Simulation summary

At the DFT-r2SCAN level, the (011) Bi12RhTa2TcO28 surface [P1, no. 1] (remark: may be polar) shows a surface energy of 0.65 J/m2. At the r²SCAN+rVV10 level, the (010) BaNiO2 surface [Cmcm, no. 63] (spin-restricted) shows a surface energy of 0.71 J/m2. According to DFT-r2SCAN, the (101) Li2ZnSnS4 surface [Pc, no. 7] has a surface energy of 0.52 J/m2. At the r²SCAN+rVV10 level, the (02-21) PtRuP8F24 surface [R3m, no. 160] shows a surface energy of 0.07 J/m2. At the DFT-r2SCAN level, the (10-1) surface of Na11AgBiNb3O16 [Cm] (remark: may be polar) shows a surface energy of 0.90 J/m2. At the r²SCAN+D4 level, the (100) surface of C32H34BO4N [P1] shows a surface energy of 0.10 J/m2. According to DFT-r2SCAN, the (112) SrPd2As2 surface [I4/mmm, no. 139] has a surface energy of 0.77 J/m2. According to DFT-r2SCAN, the (10-11) Pb16HgZr15O48 surface [R3, no. 146] has a surface energy of 1.07 J/m2.